Calculated properties

With DFT-r2SCAN, we obtain for rhombohedral Ga4AlIn3Sb8 (R3m, rhombohedral) (remark: doubtful: it includes the strain energy of another functional's geometry) a mixing energy relative to GaAlSb2 and GaInSb2 in the R3m structure of 2.235 meV/atom.